Calculated properties

| crystal | system | functional | remark | ¹⁷O C_Q [MHz] |
|---|---|---|---|---|
| amorphous InGaZnO4 generated with a cooling rate of 3 K/ps | O atom (bonded to 2 In and 1 Ga; to 3 In and 1 Ga without the defect; 3.06 Å from the defect) at interstitial H (charge +1; as a hydroxyl; nearest metals Ga at 2.4 Å, In at 2.6 Å, Zn at 2.7 Å, Zn at 2.7 Å and Ga at 2.9 Å) | HSE06 on r2SCAN geometries | such values missed their lab check; a learned potential made the glass | 6.14 |